First-principles data

amorphous SiO2 film surface with an areal OH density of 4.1/nm², reaction O-H* + MoO2Cl2 → O-MoO2Cl* + HCl at a full inhibitor layer of benzotriazole (bound by benzotriazole + OH* → C6H4N3* + H2O; 2.1 per nm²), 10 Pa gas pressure, 1.45 nm² cell | transition-state theory on r2SCAN+rVV10 (remark: not checked against measurements; one patch of a glass that a learned potential made; the slab has a lower form; with estimated vibrations) | log10 of the site-normalised net rate (s⁻¹) at 250 °C, parallel reactions not considered: -2.2 | log10 of the site-normalised net rate (s⁻¹) at 400 °C, parallel reactions not considered: -1.8 | log10 of the site-normalised net rate (s⁻¹) at 550 °C, parallel reactions not considered: -1.5
BaTiO3 (perovskite, 8 f.u. cell, 1 Mg in place of Ba), unstressed P4mm structure, pseudo-cubic axes ordered a ≤ b ≤ c | LDA (remark: not checked against measurements) | a: 3.906 angstrom | unit cell parameter b: 3.906 angstrom | cell parameter along the c axis: 4.022 angstrom | V per formula unit: 61.36 Å³ | average M–X–M angle between connected octahedra: 172.4 °
β-Si3N4 (0001) slab with 6.0 surface NH2 and 6.0 surface NH per square nanometer, etch step (*N)2SiF2 + NH3(g) → (*N)SiF2(NH2) + *NH (NH3 breaking the Si-N back bond; once the site has reacted with 1 HF; the site also has a dative bond to *NH2), 1.50 nm² surface cell | transition-state theory on r2SCAN+rVV10 (remark: this method missed its lab check on barriers) | base-10 logarithm of the forward rate per unoccupied site in s⁻¹, from the gas at 1 Torr, 25 °C: -16.8 | base-10 logarithm of the forward rate per unoccupied site in s⁻¹, from the gas at 1 Torr, 250 °C: -8.9 | base-10 logarithm of the forward rate per unoccupied site in s⁻¹, from the gas at 1 Torr, 600 °C: -4.6 | log10 of the rate constant (s⁻¹) from the adsorbed state at 25 °C: -13.4 | log10 of the rate constant (s⁻¹) from the adsorbed state at 250 °C: -2.9 | log10 of the rate constant (s⁻¹) from the adsorbed state at 600 °C: 2.7
formation of the GeFBr⁺/F⁻ ion pair in electron collisions with free GeF2Br molecules | ωB97M-V//ωB97X-D3(BJ) (remark: not checked against measurements) | E_th (thermochemical, 0 K): 10.08 eV
gas-phase reaction SnCl3Br → SnCl2Br + Cl | ωB97M-V//PBE0-D3(BJ) | bond dissociation enthalpy (BDE) at 298 K: 346.3 kJ mol⁻¹ | reaction Gibbs free energy at 298 K and 1 bar: 302 kJ mol⁻¹ | reaction Gibbs free energy at 500 K and 1 bar: 272 kJ mol⁻¹ | reaction Gibbs free energy at 700 K and 1 bar: 241 kJ mol⁻¹
low-density amorphous InGaZnO4 (5.24 g/cm³), O atom (bonded to 1 In and 2 Zn at 1.89 to 2.03 Å), undefected host, quenched structure no. 7 | HSE06 on r2SCAN geometries (remark: such values missed their lab check; a learned potential made the glass; the sign means little, as η is near 1) | ¹⁷O NMR quadrupolar coupling parameter C_Q: 3.67 MHz
bare Ru(0001), reaction Ru(dmbd)(CO)3 → C9H9O3Ru* + H* (by C-H scission; Ru(dmbd)(CO)3 = tricarbonyl(2,3-dimethylbutadiene)ruthenium) at a full inhibitor layer of butanal (bound by butanal → C4H7O* + ½ H2; 3.8 per nm²), less one molecule per cell,, 1.57 nm² cell | r2SCAN+rVV10 | length of the reacting C–H bond in the transition-state structure: 1.57 angstrom | length of the reacting H–Ru bond in the transition-state structure: 2.83 angstrom | length of the reacting C–Ru bond in the transition-state structure: 3.81 angstrom
fragmentation of gaseous GaF(OH) into GaF and OH⁻ upon electron capture | r2SCAN-D4//ωB97X-D3(BJ) (remark: not checked against measurements) | E_th (thermochemical, 0 K): 0.42 eV
gas-phase reaction Mo(CO)5(NMe3) → Mo(CO)5 + NMe3 | a collision-limit estimate on ωB97M(2)//PBE0-D3(BJ) (remark: not checked against measurements) | log10 of the upper limit to the high-pressure-limit rate constant (s⁻¹) at 200 °C: 2.6 | log10 of the upper limit to the high-pressure-limit rate constant (s⁻¹) at 300 °C: 5.3 | log10 of the upper limit to the high-pressure-limit rate constant (s⁻¹) at 400 °C: 7.2
peracetic acid (PAA) oxidation of the Si–Si bond of the Si model cluster SiHF2–SiH3 in aqueous solution, stepwise oxidation mechanism, 3 additional explicit waters, etchant concentration 1 mol/L | LC-ωPBE-D3(BJ)/SMD//B3LYP-D4 (remark: this method missed its lab check) | G_rel of the reactant complex (RC) at 25 °C, with the infinitely separated reactants set to zero: 25.7 kJ mol⁻¹ | Gibbs free energy of the intermediate (adduct) relative to the separated reactants at 25 °C: 30.7 kJ mol⁻¹ | Gibbs energy of the second transition state relative to the separated reactants (2 Si-O bonds form, Si-Si breaks and O-O breaks, 25 °C): 75.3 kJ/mol | ΔG(separated reactants → product complex) at 25 °C: -518.3 kJ mol⁻¹
zinc blende boron arsenide, As vacancy, charge state +1, free-carrier scattering neglected, defect concentration 1 × 10²⁰ cm⁻³ | r2SCAN + T-matrix and Boltzmann transport (remark: this method missed its lab check on dopants that give free carriers; a lower structure may have been missed; this charge state may not be the stable one) | reduction in lattice thermal conductivity at 300 K: 93 % | added lattice thermal resistivity Δ(1/κ_L) at 300 K: 9.5 m K/kW
single Ir adatom at a close-packed step on Ir(100) | RPBE (remark: the same calculation in r2SCAN+rVV10 missed its lab check on metal adatoms) | adatom adsorption energy at the lower step edge, referenced to the isolated atom (negative if bound): -6.190 eV
a Si dangling bond (backed by three O) near the interface of SiO2 on Si(001) under 1.5% biaxial compression, 3.3 Å into the amorphous SiO2 from interface 2 | TASK (remark: one site in one model; one charge is only metastable; the same calculation in HSE06 missed its lab check) | ε(+1/0) − E_VBM, Si: -0.27 eV | ε(0/-1) − E_VBM, Si: 1.53 eV
the gas-phase dissociative electron attachment e⁻ + ZnCl2(SMe2) → ZnCl2⁻ + Me2S | B2GP-PLYP-D3(BJ)//ωB97X-D3(BJ) (remark: not checked against measurements) | E_th (thermochemical, 0 K): -0.28 eV
gas-phase reaction Ru(MeCp)(dmpd) → Ru(dmpd) + MeCp, dmpd: 2,4-dimethylpentadienyl | a collision-limit estimate on PBE0-D3(BJ) (remark: not checked against measurements) | log10 of the upper limit to the high-pressure-limit rate constant (s⁻¹) at 200 °C: -34.4 | log10 of the upper limit to the high-pressure-limit rate constant (s⁻¹) at 300 °C: -24.6 | log10 of the upper limit to the high-pressure-limit rate constant (s⁻¹) at 400 °C: -17.8
Si(001)-(2×1) with H on the surrounding sites and one Sn atom in the nearest non-bonded equivalent top-layer site, reaction Ge2H6(g) → GeH3* + GeH3* (dissociative adsorption) at the two atoms of one dimer (bare Si and bare Si), 2.36 nm² surface cell | rev-vdW-DF2//r2SCAN+rVV10 (remark: not checked against measurements) | precursor-state adsorption energy before reaction (negative = bound): -0.51 eV | energy change on going from the separated reactants to the product: -2.47 eV
WSi2 thermal ALD with alternating W(CH3)6 and SiH2Cl2 pulses, W(CH3)6 first, on Si-terminated tetragonal WSi2(112), doses: 10 Pa for 2 s then 100 Pa for 10 s, with 5 s purges | a mean-field microkinetic model on r2SCAN+rVV10//rev-vdW-DF2 (worse than guessing on published processes) (remark: this model missed its lab check; growth from the precursor alone may be false; the model has no sink for the precursor's carbon, so any that stays limits growth; some by-products' volatility is assumed; saturation is unsure, as dense layers rebuild the surface; no growth of WSi2, with solid C favoured; that may be false, as this functional puts deposition too far uphill) | net GPC (Si, 100 °C): 0.00 atoms/nm² | net GPC (W, 100 °C): 0.00 atoms/nm²
deprotonation of [Mo(OH)(H2O)5]²⁺ in water to give [Mo(OH)2(H2O)4]⁺ and H⁺ | PBE0-D3(BJ)/SMD//B3LYP-D4 with 12 explicit outer waters (remark: the same calculation in ωB97M-V/SMD missed its lab check; the method's mean absolute error on like measurements is 2.2 log units) | acid dissociation constant (pKa) at 25 °C: 3.8
Ta at the coincidence interface of Mo(110) with TiN(001), one solute atom per 0.84 nm², matched at 12:10 surface cells, rotated by 26.2°, TiN strained by -1.9% and -4.1% | r²SCAN (remark: not checked against measurements; an idealized interface, with no sites tried inside the TiN) | E_seg at the most favorable segregation site, relative to a substitutional site in bulk Mo (negative if bound): -0.03 eV
Ta(NH2)F(ads) → TaF(ads) + NH2(ads) on ε-TaN(10-11) (N termination) | optB88-vdW//rev-vdW-DF2 (remark: this method puts whole depositions too far uphill) | reaction energy E_rxn, non-interacting separate adsorbates: -0.09 eV
3C-SiC:Al (F-43m, [Al] = 1.5×10²¹ cm⁻³, 3.12% of C sites), periodically repeated neutral dopants, lattice constants fixed at the undoped r2SCAN values, no SOC | HSE06 on r2SCAN geometries (remark: not checked against measurements) | calculated undoped band-gap energy E_g0: 2.223 eV
Mg and Mo co-doped wurtzite GaN (12.5% and 4.17% of cation sites, respectively), fully relaxed, single Ga40Mg6Mo2N48 SQS | GGA-PBEsol (remark: not checked against measurements) | √(C_33^D/ρ): 7.47 km/s
the aqueous cleavage of the Si-C bond of Si(OH)2F-CH3 (a cluster model of a low-k organosilicate) by acid hydrolysis with H3O⁺, 3 further explicit waters, etchant at 1 mol/L, associative path | ωB97M-V/C-PCM//B3LYP-D4 (remark: this method missed its lab check; probably too high, as the hydronium must stay beside the bond) | G_rel of the reactant complex (RC) at 25 °C, with the infinitely separated reactants set to zero: 33.3 kJ mol⁻¹ | ΔG of TS1 for Si-O bond formation at 25 °C with respect to the separate reactants: 73.0 kJ mol⁻¹ | Gibbs free energy of the intermediate (adduct) relative to the separated reactants at 25 °C: 70.4 kJ mol⁻¹ | TS2 free energy relative to the reactants at infinite separation (Si-C breaking, transfer of 2 H, T = 25 °C): 197.9 kJ mol⁻¹ | ΔG(separated reactants → product complex) at 25 °C: -41.3 kJ mol⁻¹
the reaction SiH2Cl* → SiHCl* + H* on Si-terminated Mo5Si3(110) | RPBE//rev-vdW-DF2 (remark: not checked against measurements) | reaction energy E_rxn, non-interacting separate adsorbates: -0.05 eV